{"formula": "Al2 O5 Sn1", "sg": "Cmcm", "case": "Cu in an interstitial position (Cu_i)", "xc": "the study of a defect (r2SCAN, against HSE06's band edges)", "formation energy of the defect with the Fermi level at mid-gap, under growth conditions that favour it [eV]": 1.30, "formation energy of interstitial Cu at mid-gap, referenced to elemental Cu [eV]": 1.30}
{"formula": "cotunnite-type PbBr2", "sg": "Pnma", "case": "interstitial H", "xc": "the study of a defect (r2SCAN+rVV10, against HSE06's band edges)", "formation energy of the defect with the Fermi level at mid-gap, under growth conditions that favour it [eV]": 1.59}
{"formula": "wurtzite GaN", "sg": "P63mc", "case": "C substitutional on N (C_N)", "xc": "the study of a defect (r2SCAN+rVV10, against HSE06's band edges)", "formation energy of the defect with the Fermi level at mid-gap, under growth conditions that favour it [eV]": 1.91}
{"formula": "Ge1 Mg2 N4 Sn1", "sg": "Pmn21", "case": "O in an interstitial position (O_i)", "xc": "the study of a defect (r2SCAN, against HSE06's band edges)", "formation energy of the defect with the Fermi level at mid-gap, under growth conditions that favour it [eV]": 4.87, "interstitial formation energy at mid-gap (elemental reference) [eV]": 0.23}
{"formula": "CaC2-type BaO2", "case": "K substitutional on Ba (K_Ba)", "xc": "the study of a defect (r2SCAN, against HSE06's band edges, with one trapped carrier's self-interaction removed)", "formation energy of the defect with the Fermi level at mid-gap, under growth conditions that favour it [eV]": -0.38}
{"formula": "ordered InSb0.5As0.5", "sg": "P-4m2", "case": "F in an interstitial position (F_i)", "xc": "the study of a defect (r2SCAN+rVV10, against HSE06's band edges)", "formation energy of the defect with the Fermi level at mid-gap, under growth conditions that favour it [eV]": 0.79, "interstitial formation energy at mid-gap (elemental reference) [eV]": -2.85}
{"formula": "Ag1 Cu1 Hg1 Sn1 Te4", "sg": "I-4", "case": "S in an interstitial position (S_i)", "xc": "the study of a defect (r2SCAN, against HSE06's band edges)", "formation energy of the defect with the Fermi level at mid-gap, under growth conditions that favour it [eV]": 1.56, "interstitial formation energy at mid-gap (elemental reference) [eV]": 1.05}
{"formula": "Ge1 O5 Sn3", "sg": "P21", "case": "Ni in an interstitial position (Ni_i)", "xc": "the study of a defect (r2SCAN, against HSE06's band edges)", "formation energy of the defect with the Fermi level at mid-gap, under growth conditions that favour it [eV]": 1.82, "interstitial formation energy at mid-gap (elemental reference) [eV]": 1.29}
{"formula": "Ir1 O6 Sc3", "sg": "R-3", "case": "F in an interstitial position (F_i)", "xc": "the study of a defect (r2SCAN, against HSE06's band edges, with one trapped carrier's self-interaction removed)", "formation energy of the defect with the Fermi level at mid-gap, under growth conditions that favour it [eV]": 0.55, "interstitial formation energy at mid-gap (elemental reference) [eV]": -2.75}
{"formula": "As1 P1 Sn1 Zn1", "sg": "I212121", "case": "Se in an interstitial position (Se_i)", "xc": "the study of a defect (r2SCAN, against HSE06's band edges)", "formation energy of the defect with the Fermi level at mid-gap, under growth conditions that favour it [eV]": 2.59, "interstitial formation energy at mid-gap (elemental reference) [eV]": 1.73}
{"formula": "Ag2Ga2SeS3", "sg": "C2", "case": "Ni on Ga's site", "xc": "the study of a defect (r2SCAN, against HSE06's band edges)", "formation energy of the defect with the Fermi level at mid-gap, under growth conditions that favour it [eV]": 0.68, "ΔH_f of the defect at E_F = E_VBM + E_g/2 on its energetically preferred site, in its most favorable growth limit [eV]": 0.68}
{"formula": "O5 Sn2 Zn1", "sg": "Cmcm", "case": "Ir substitutional on Sn (Ir_Sn)", "xc": "the study of a defect (r2SCAN, against HSE06's band edges)", "formation energy of the defect with the Fermi level at mid-gap, under growth conditions that favour it [eV]": 0.82, "ΔH_f of the defect at E_F = E_VBM + E_g/2 on its energetically preferred site, in its most favorable growth limit [eV]": 0.82}
{"formula": "MgBeSn2P4", "sg": "I-4", "case": "Ti on Sn's site", "xc": "the study of a defect (r2SCAN, against HSE06's band edges)", "formation energy of the defect with the Fermi level at mid-gap, under growth conditions that favour it [eV]": 1.58, "ΔH_f of the defect at E_F = E_VBM + E_g/2 on its energetically preferred site, in its most favorable growth limit [eV]": 1.58}
{"formula": "Ga4 O8 Si1", "sg": "C2/m", "case": "Cl in an interstitial position (Cl_i)", "xc": "the study of a defect (r2SCAN, against HSE06's band edges)", "formation energy of the defect with the Fermi level at mid-gap, under growth conditions that favour it [eV]": 3.66, "interstitial formation energy at mid-gap (elemental reference) [eV]": 2.46}
{"formula": "barium tetragermanate-type BaSi4O9", "sg": "P321", "case": "S in an interstitial position (S_i)", "xc": "the study of a defect (r2SCAN, against HSE06's band edges)", "formation energy of the defect with the Fermi level at mid-gap, under growth conditions that favour it [eV]": 4.23, "interstitial formation energy at mid-gap (elemental reference) [eV]": 4.13}
{"formula": "Pb2Ti3O8", "sg": "C2/m", "case": "Cr on Ti's site", "xc": "the study of a defect (r2SCAN+rVV10, against HSE06's band edges)", "formation energy of the defect with the Fermi level at mid-gap, under growth conditions that favour it [eV]": -0.30, "ΔH_f of the defect at E_F = E_VBM + E_g/2 on its energetically preferred site, in its most favorable growth limit [eV]": -0.30}